HNEtMe adsorbed on hydroxylated monoclinic HfO2(-111), with 2.3 terminal OH and 2.3 bridging OH per nm², undissociated, 0.76 molecules/nm²; r²SCAN+rVV10 (remark: not checked against measurements); adsorption energy (negative if bound): -1.54 eV
NMe3 adsorbed on Mo(110), with half a layer of O in threefold hollows (2×1), undissociated, 0.89 molecules/nm²; r²SCAN+rVV10; net Bader charge on the adsorbate: 0.12 e; work function change on adsorption: -0.98 eV
hydroxylated bixbyite In2O3(111), with 3.4 bridging OH per nm², S atom (in CH3O3S; bonded to 3 O and C) of the adsorbed product of the step OH* + MeSO3H → O3SMe* + H2O, coverage 0.56 per nm²; r²SCAN on r²SCAN+rVV10 geometries (remark: the product may have lower forms); Bader charge of S (ground state): 3.24 e; Bader charge of S (with the core hole, counting its charge): 2.41 e; adsorbate's gain of Bader electrons with the core hole (which overstates the charge transfer): 0.18
amorphous InGaZnO$_{4}$ quenched at 3 K/ps, Ga atom (bonded to 4 O; to 5 O without the defect; 3.74 Å from the defect) at an O vacancy holding one H (charge +1; as H on metal; the missing O was bonded to 2 Ga and 2 Zn; nearest metals Zn at 1.6 Å, Zn at 2.2 Å, Ga at 2.3 Å, Ga at 2.6 Å and Ga at 3.5 Å); LAK on r²SCAN geometries (remark: such values missed their lab check; a learned potential made the glass; the sign means little, as η is near 1); quadrupole coupling C_Q of ⁷¹Ga: -16.7 MHz
gaseous SiH3F, name: fluorosilane; binary-encounter-Bethe (BEB) theory on Hartree-Fock orbitals with an ωB97M-V threshold (remark: not checked against measurements); total electron-impact ionization cross section at 15 eV: 0.440 Å²; total electron-impact ionization cross section at 20 eV: 1.41 Å²; total electron-impact ionization cross section at 30 eV: 3.11 Å²; total electron-impact ionization cross section at 50 eV: 4.49 Å²; total electron-impact ionization cross section at 70 eV: 4.84 Å²; total electron-impact ionization cross section at 100 eV: 4.79 Å²
alpha-quartz SiO2 [P3221], C on Si's site next to interstitial Na, charge +1, C1 symmetry, local vibrational mode: the 5th highest of 5, in a phonon gap; DFT (r2SCAN) (remark: its lab check passed, but had no case like this; may lie within the host's longitudinal optical band); isotope shift of the harmonic wavenumber (¹³C in place of ¹²C at the defect's C): -6.2 cm-1
isolated Mo adatom at the B-type step (triangular microfacet) on Cu(111); r²SCAN+rVV10 (remark: the adatom is metastable, as it's lower once it enters or rearranges the surface); distance to the nearest Cu atom (at the step's foot): 2.59 Å; Bader charge (at the step's foot): 0.45 e; magnitude of its Hirshfeld spin moment (at the step's foot): 3.74 μB
the gas-phase dissociation ZnMe2(thf) → ZnMe(thf) + CH3, thf: tetrahydrofuran; r²SCAN-D4//ωB97X-D3(BJ) (remark: not checked against measurements); bond dissociation energy at 0 K: 2.97 eV
isolated Bi adatom on H-passivated Si(111) with one H per top-layer Si atom, before reaction with the surface; r²SCAN+rVV10 (remark: this method missed its lab check; rests on an intact structure that is metastable against reacting with the surface); binding energy against the free atom (positive if bound): 0.18 eV
amorphous indium gallium zinc oxide with an atomic ratio of In:Ga:Zn = 1:4:1, Ga atom (bonded to 4 O; 3.33 Å from the defect) at an O vacancy holding one H (charge -1; as H on metal; the missing O was bonded to 3 Ga; nearest metals Ga at 1.8 Å, Ga at 2.2 Å, Ga at 2.4 Å, Ga at 2.8 Å and Zn at 3.2 Å); LAK on r²SCAN geometries (remark: such values missed their lab check; a learned potential made the glass; it may ionize in a larger cell; metals trap two of the electrons, and in HSE06 such forms are almost never as stable as charge +1); quadrupole coupling C_Q of ⁷¹Ga: -24.0 MHz
homogeneous gas reaction in which WF$_{6}$ and AlH(CH$_{3}$)$_{2}$ swap ligands to yield WHF$_{5}$ and Al(CH$_{3}$)$_{2}$F; ωB97M-V//ωB97X-D3(BJ) (remark: not checked against measurements); reaction enthalpy at 298 K: -26.3 kJ/mol; Gibbs energy of reaction at 100 °C and 1 bar: -40.9 kJ/mol; Gibbs energy of reaction at 200 °C and 1 bar: -44.3 kJ/mol; Gibbs energy of reaction at 300 °C and 1 bar: -47.5 kJ/mol; Gibbs energy of reaction at 400 °C and 1 bar: -50.6 kJ/mol
BPSG with an atomic ratio B:P:Si = 3:2:14 (modeled as Si$_{28}$B$_{6}$P$_{4}$O$_{75}$), reaction P=O + HF → P(F)-OH of one molecule with one P=O bond, at one 1.45 Å bond picked as typical, with the attacked P bonded to O at 1.45, O at 1.57, O at 1.57 and O at 1.58 Å, and the double bond's O to P at 1.45 Å, the 1st of 2 such; PBE0-D3(BJ) on r²SCAN+rVV10 geometries (remark: not checked against measurements; the glass is a bond-switching model); energy of the molecule beside the bond before it reacts (relative to the free gas and the empty glass): -0.60 eV
amorphous Al$_{2}$O$_{3}$ surface with an OH density of 7.2 nm⁻², reaction OH* + AcOH → OAc* + H2O (AcOH = acetic acid), surface cell area 1.11 nm²; ωB97M-V//r²SCAN+rVV10 (remark: r2SCAN+rVV10 missed its lab check on barriers; includes a surface proton's move; one patch of a glass that a learned potential made; the slab has a lower form); activation barrier (from the adsorbed state): 0.56 eV
interstitial C in the subsurface of Si-terminated Mo$_{3}$Si(110), C in its lowest-energy position at depths up to 2.15 Å, 1.5 atoms nm⁻²; BEEF-vdW on rescaled rev-vdW-DF2 geometries (remark: the same calculation in rev-vdW-DF2 missed its lab check on pure metals); absorption energy (C taken from gaseous CH4 minus 2 H2, negative if exothermic): 2.59 eV; energy relative to C on the surface: 0.11 eV
a-Al$_{2}$O$_{3}$-coated a-InGa$_{3}$Zn$_{2}$O$_{8}$, O atom (bonded to 1 Al at 1.74 Å, 1 Ga at 1.85 Å and 1 Zn at 2.01 Å; 4.0 Å from the defect's centre; 1.1 Å into the amorphous InGa3Zn2O8 from the interface) at an O vacancy with added 2 H (charge +4; 1.1 Å into the amorphous Al2O3 from the interface) in a stack; r²SCAN ΔSCF on HSE06 geometries (remark: atoms' shifts narrowly missed their lab check; one small model of the interface; includes a wider rearrangement of the stack; atoms move off their sites; the passivant doesn't stay bonded at the defect); core-level O 1s binding-energy shift (relative to the same atom without the defect): 1.10 eV
Ru(0001) surface covered by disordered RuO$_{2}$ with 3.8 OH/nm² (Ru native-oxide model), reaction Ru(tmm)(CO)3 → Ru(tmm)(CO)2* + CO (Ru(tmm)(CO)3 = tricarbonyl(trimethylenemethane)ruthenium) at a full inhibitor layer of butanethiol (bound by BuSH + OH* → C4H9S* + H2O; 3.8 per nm²), surface cell area 1.57 nm²; r²SCAN+rVV10 (remark: not checked against measurements; one patch of a glass that a learned potential made; other bonds change too); reaction energy (from the separated reactants to the separated products): 1.73 eV
wurtzite GaN with Lu on 8.33% of the cation sites, (0001) film at +2% biaxial strain, one quasi-random Ga44Lu4N48 cell, lowest unconstrained path found for polarization reversal in 48 formula units; HSE06 on r²SCAN+rVV10 geometries (remark: not checked against measurements); switching barrier: 91.1 meV per formula unit
the aqueous cleavage of the Si-O bond of SiF3-OAs(OH)2 (a cluster model of arsenic-doped oxide) by H3PO4, 3 further explicit waters, etchant at 1 mol/L, associative path; LC-ωPBE-D3(BJ)/SMD//B3LYP-D4 (remark: this method missed its lab check; the change with temperature is unreliable); log10 of the Eyring rate per bond in s⁻¹ (80 °C, 1 mol/L of etchant): 4.5; log10 of the Eyring rate per bond in s⁻¹ (160 °C, 1 mol/L of etchant): 3.9
triply charged cation [La(NH$_{3}$)(H$_{2}$O)$_{7}$]³⁺ in water, singlet, square-antiprismatic coordination; ωB97M-V/SMD//B3LYP-D4 with 12 explicit outer waters; total intrinsic atomic orbital charge on the outer waters: 0.65 e
gaseous GaMe2(NHMe)⁻, doublet, anion of: dimethyl(methylamido)gallium; ωB97X-D3(BJ) (remark: the ion is at best metastable); zero-point energy: 3.356 eV
Au_S in free-standing monolayer 1T-SnS$_{2}$; hybrid DFT (HSE06); most stable charge with Fermi level in mid gap: 1 e; highest stable charge: 1 e; lowest stable charge: 0.00 e
wurtzite GaN containing 16.7 at.% lutetium relative to total cations, biaxially strained (-1%) (0001) film, single Ga$_{40}$Lu$_{8}$N$_{48}$ SQS, coherent polarization reversal through the layered hexagonal phase; HSE06 on r²SCAN+rVV10 geometries (remark: not checked against measurements); switching barrier: 509.0 meV per formula unit
aqueous cleavage of the Si-Cl bond of Si(OSiH3)3-Cl (a cluster model of SiO2 with leftover Cl) by F⁻, 3 additional explicit water molecules, 1 M etchant, associative mechanism; ωB97M-V/C-PCM//B3LYP-D4 (remark: this method missed its lab check); Gibbs energy of the reactant complex relative to the separated reactants (25 °C): 49.6 kJ/mol; Gibbs energy of the intermediate relative to the separated reactants (adduct, 25 °C): -9.2 kJ/mol; Gibbs energy of the second transition state relative to the separated reactants (Si-Cl breaks, 25 °C): -6.4 kJ/mol; Gibbs energy of the product complex relative to the separated reactants (25 °C): -57.0 kJ/mol
interstitial H in the +1 charge state bonded to O at a (21$\bar{3}$0) 180° domain wall in wurtzite-phase ZnO, an IDB* broken by a kink at every 2.5 cells, which steps forward by shifting these kinks along, carrying one defect of charge +1 on every 89 Å² of wall; HSE06 on r²SCAN+rVV10 geometries (remark: not checked against measurements; the defect partly reverses its neighbours; uncorrected for its images' field, which can attract the wall); barrier for the wall to step through the defect (easier direction): 0.597 eV; barrier for the wall to step through the defect (harder direction): 0.597 eV; highest overall climb for the wall to pass the defect (easier direction): 0.829 eV; highest overall climb for the wall to pass the defect (harder direction): 0.883 eV
cubic zinc-blende AlN with 8.33% of the cations substituted by Zn and 8.33% by Hf, 0 GPa, Al$_{40}$Zn$_{4}$Hf$_{4}$N$_{48}$ quasirandom supercell, single configuration; r²SCAN+rVV10 (remark: not checked against measurements); lattice constant a: 4.430 Å
gaseous methylaluminium (AlMe), Al atom (bonded to C), isolated-molecule calculation; r²SCAN ΔSCF on r²SCAN+rVV10 geometries (remark: its lab check passed, but lacked some of these elements; its calibration, in a metal, may not carry over); core-level Al 2p3/2 binding energy (from the vacuum level, calibrated to one measured line): 80.82 eV
AlMe3 adsorbed on hydroxylated MgO(111), with 13.1 bridging OH per nm², undissociated, 1.09 molecules/nm²; rev-vdW-DF2//r²SCAN+rVV10 (remark: not checked against measurements); adsorption energy (against half a free Al2Me6 molecule): -1.03 eV
reaction 3 RhCl(PF3)2(g) + 11 SiH3Cl(g) → Rh3Si4(s) + 6 PF3(g) + 7 SiCl2(g) + 33/2 H2(g); rev-vdW-DF2 (remark: this method missed its lab check, putting depositions too far uphill); electronic reaction energy: 0.93 eV; reaction free energy with each gas at 1 bar (200 °C): -9.42 eV; reaction free energy with each gas at 1 bar (300 °C): -11.32 eV; reaction free energy with each gas at 1 bar (400 °C): -13.23 eV
Ir [No. 225], substitutional Re on the Ir site at the (111) intrinsic stacking fault; DFT (r2SCAN) (remark: not checked against measurements); segregation energy (on the site nearest the fault plane, negative if bound): -0.205 eV
free-standing 2H-WS$_{2}$ monolayer with Cl replacing one S atom and a neighbouring S atom missing from the same plane; hybrid DFT (HSE06); most stable charge with Fermi level in mid gap: 0.00 e; highest stable charge: 1 e; lowest stable charge: -1 e
cubic diamond (C), interstitial H atom complexed with a single vacancy (H$_\text{i}$–V$_\text{C}$), charge -2, spin 1/2, about Cs symmetry, nucleus: C with 4 C at 1.53 to 1.55 Å, 2.43 Å from the atom with the most spin, mean of 4 alike; r²SCAN on HSE06 geometries (remark: in a test radical the isotropic part was over 25% off the all-electron value); isotropic ¹³C hyperfine coupling a: 22.2 MHz; axial ¹³C hyperfine coupling b (A∥ = a + 2b): 2.77 MHz
zinc blende GeSi, interstitial Al atom (Al$_\text{i}$), at the chemical-potential limit giving the lowest formation energy, Δμ(Al) = 0 eV (elemental reference); r²SCAN with HSE06 band edges (remark: a lower state may be missing; the defect may not keep this charge in a larger cell; not checked against measurements); formation energy with Fermi level at valence band top (charge +2): 2.62 eV